Computed values

TS of the protolysis WF₆(g) + PH₃(g) → W(PH₂)F₅(g) + HF(g), singlet path / ωB97X-D3(BJ) / magnitude of the imaginary frequency 1005 cm-1 / total Hirshfeld charge on the first reactant's atoms -0.24 e